Q: What does PBEsol give for HfZrSi2C4 in Cm, no. 8?
A: The E_f is -0.06 eV per atom.

Task: estimate the PBE result for Mg3NiF8 in P2/m, no. 10.
Answer: E_f -3.01 eV per atom

Task: estimate the PBEsol result for BaTaSbO6 in P312, no. 149.
Answer: E_f -2.47 eV per atom

Q: What does MACE-MPA-0 (machine-learned potential) give for Cd4Zn4Se3Te5 in Pm, no. 6?
A: The E_f is -0.54 eV per atom.

Task: estimate the MACE-MPA-0 (machine-learned potential) result for CuAl7 in Pmmm.
Answer: E_f -0.02 eV per atom

Task: estimate the MACE-MPA-0 (machine-learned potential) result for GaB5Sb5As in Cm, no. 8.
Answer: E_f 0.32 eV per atom

Task: estimate the PBE result for Ag2CuAl2 in C2/m, no. 12.
Answer: E_f -0.07 eV per atom

Q: What does MS2 give for a sheet of InSbSe3 in R3m (1 layer) (remark: doubtful: it includes the strain energy of another functional's geometry)?
A: The E_f is -0.38 eV per atom.

Task: estimate the TPSS result for HfZrO4 in Pc (remark: doubtful: it includes the strain energy of another functional's geometry).
Answer: E_f -3.55 eV per atom

Task: estimate the vdW-DF-cx result for low quartz (silicon(IV) oxide) (remark: doubtful: it includes the strain energy of another functional's geometry).
Answer: E_f -2.70 eV per atom
In the lab, it shows a formation enthalpy of -911 kJ/mol (α-quartz, 298 K).

Q: What does MACE-MPA-0 (machine-learned potential) give for LuGaO3 in C2/m, no. 12?
A: The E_f is -2.95 eV per atom.

Task: estimate the PET-OMAD-S (machine-learned potential) result for AuInTe2 in R3m, no. 160.
Answer: E_f -0.12 eV per atom